DFT results

* decomposition of surface-bound CH₃CH₂I to surface-bound CH₃CHI and H on Rh(111) with 5.0 coadsorbed I atoms per nm², periodic surface cell of 1.01 square nanometres: harmonic transition-state theory on r2SCAN+rVV10//rev-vdW-DF2 (remark: the same calculation in rev-vdW-DF2 missed its lab check on clean surfaces' barriers; the slab's lower magnetic state isn't used) log10 of the forward rate constant in s⁻¹ (200 °C) 2.9, log10 of the forward rate constant in s⁻¹ (300 °C) 4.6, log10 of the forward rate constant in s⁻¹ (400 °C) 5.7, log10 of the backward rate constant in s⁻¹ (300 °C, per site at unit coverages) 6.2, log10 of the reaction probability per collision from the gas (300 °C, if the layer doesn't block it) -6.2
* the reaction Mo(NH2)I4* → MoI4* + NH2* on Mo/N-terminated β-Mo2N(001): harmonic transition-state theory on RPBE//rev-vdW-DF2 (remark: close to its periodic image, so may depend on the cell's size; only an estimate, as no saddle converged; a reactant or product has no intact minimum; further bonds break past the saddle) log10 of the forward rate constant in s⁻¹ (200 °C) 5.5, log10 of the forward rate constant in s⁻¹ (300 °C) 6.9, log10 of the forward rate constant in s⁻¹ (400 °C) 7.9
* reaction H2* → 2 H* on Si-terminated C54-TiSi2(111) precovered with 17.6 H per nm², periodic surface cell of 1.36 square nanometres: harmonic transition-state theory on RPBE//rev-vdW-DF2 (remark: the surface itself rearranges; the layer has a lower arrangement that the search missed; the barrier may be too high, as the path starts above the reactants' lowest state; the layer rearranges into a higher form than its reference, and a lower one may exist; the search may have missed a lower arrangement of the layer; may include a further rebuilding of the surface; DFT didn't follow the whole path) log10 of the forward rate constant in s⁻¹ (200 °C) 3.9, log10 of the forward rate constant in s⁻¹ (300 °C) 5.2, log10 of the forward rate constant in s⁻¹ (400 °C) 6.1, log10 of the backward rate constant in s⁻¹ (300 °C, per site at unit coverages) 7.8
* surface reaction CHCHCC(O)CH₂CH₂CC_ads → CCHCC(O)CH₂CH₂CC_ads + H_ads on single-crystal Ir(100): harmonic transition-state theory on optB88-vdW//rev-vdW-DF2 (remark: the same calculation in rev-vdW-DF2 missed its lab check on barriers) log10 of the forward rate constant in s⁻¹ (200 °C) 1.6, log10 of the forward rate constant in s⁻¹ (300 °C) 3.7, log10 of the forward rate constant in s⁻¹ (400 °C) 5.2, log10 of the backward rate constant in s⁻¹ (300 °C, per site at unit coverages) 5.9
* the reaction RuCl(CO)3* → RuCl(CO)2* + CO* on Al/Ru-terminated RuAl(110): harmonic transition-state theory on rev-vdW-DF2 (remark: this method missed its lab check on barriers) log10 of the forward rate constant in s⁻¹ (200 °C) 11.8, log10 of the forward rate constant in s⁻¹ (300 °C) 12.0, log10 of the forward rate constant in s⁻¹ (400 °C) 12.2, log10 of the backward rate constant in s⁻¹ (300 °C, per site at unit coverages) 10.0
* CH₃OH* dissociation to CH₃* + OH* on Mo(321) with 1.8 acac/nm² preadsorbed, 1.67 nm² cell, acac: acetylacetonate: harmonic transition-state theory on RPBE//rev-vdW-DF2 (remark: the layer has a lower arrangement that the search missed; the program warned about an electronic state) log10 of the forward rate constant in s⁻¹ (200 °C) 5.4, log10 of the forward rate constant in s⁻¹ (300 °C) 6.8, log10 of the forward rate constant in s⁻¹ (400 °C) 7.8, log10 of the backward rate constant in s⁻¹ (300 °C, per site at unit coverages) -11.7
* the reaction CH3NH2* → CH3NH* + H* on Al-terminated Ni2Al3(10-11): harmonic transition-state theory on RPBE//rev-vdW-DF2 log10 of the forward rate constant in s⁻¹ (200 °C) 5.5, log10 of the forward rate constant in s⁻¹ (300 °C) 6.8, log10 of the forward rate constant in s⁻¹ (400 °C) 7.7, log10 of the backward rate constant in s⁻¹ (300 °C, per site at unit coverages) -1.0, log10 of the reaction probability per collision from the gas (300 °C) -3.3
* the reaction CH2NH2* → CH2* + NH2* on Ni/Si-terminated NiSi(010) (axes b < a < c): harmonic transition-state theory on rev-vdW-DF2 (remark: this method missed its lab check on barriers) log10 of the forward rate constant in s⁻¹ (200 °C) 2.2, log10 of the forward rate constant in s⁻¹ (300 °C) 4.3, log10 of the forward rate constant in s⁻¹ (400 °C) 5.9, log10 of the backward rate constant in s⁻¹ (300 °C, per site at unit coverages) -0.5
* dissociation of adsorbed CH₃CH₂OH into CH₃CH₂O* and H* on Ru(0001) bearing 1.3 hexafluoroacetylacetonate per nm², 1.59 nm² cell, hfac: hexafluoroacetylacetonate: harmonic transition-state theory on rev-vdW-DF2 (remark: this method missed its lab check on clean surfaces' barriers; the barrier may be too high, as the path starts above the reactants' lowest state) log10 of the forward rate constant in s⁻¹ (200 °C) 3.0, log10 of the forward rate constant in s⁻¹ (300 °C) 4.8, log10 of the forward rate constant in s⁻¹ (400 °C) 6.1, log10 of the backward rate constant in s⁻¹ (300 °C, per site at unit coverages) -0.3
* decomposition of chemisorbed or physisorbed CH₃F to surface-bound CH₃ and F on Co/Si-terminated CoSi₂(110): harmonic transition-state theory on RPBE//rev-vdW-DF2 log10 of the forward rate constant in s⁻¹ (200 °C) 2.7, log10 of the forward rate constant in s⁻¹ (300 °C) 4.4, log10 of the forward rate constant in s⁻¹ (400 °C) 5.7, log10 of the backward rate constant in s⁻¹ (300 °C, per site at unit coverages) -9.0, log10 of the reaction probability per collision from the gas (300 °C) -10.9
* elementary step Al(CH₃)₂Cl* → Al(CH₃)₂* + Cl* on NiAl(110) (Al/Ni termination, CH₃ precoverage 7.5 nm⁻²), periodic surface cell of 0.94 square nanometres: harmonic transition-state theory on RPBE//rev-vdW-DF2 (remark: an adsorbed state may be short-lived; the layer has a lower arrangement that the search missed; the barrier may be far too high, as the path may not begin at the reactant's lowest pose; the layer rearranges into a higher form than its reference, and a lower one may exist; the reactant is unbound in this method, so this means little) log10 of the forward rate constant in s⁻¹ (200 °C) -8.0, log10 of the forward rate constant in s⁻¹ (300 °C) -4.9, log10 of the forward rate constant in s⁻¹ (400 °C) -2.7
* dissociation of adsorbed cyclo[CH(SiI₂)CHCHCHCH] into cyclo[CH(SiI)CHCHCHCH]* and I* on Si/Ti-terminated Ti₅Si₃(0001): harmonic transition-state theory on r2SCAN+rVV10//rev-vdW-DF2 (remark: the same calculation in rev-vdW-DF2 missed its lab check on barriers; the surface itself rearranges; run without spin, with rev-vdW-DF2's change with spin added; the program warned about an electronic state) log10 of the forward rate constant in s⁻¹ (200 °C) 4.9, log10 of the forward rate constant in s⁻¹ (300 °C) 6.3, log10 of the forward rate constant in s⁻¹ (400 °C) 7.3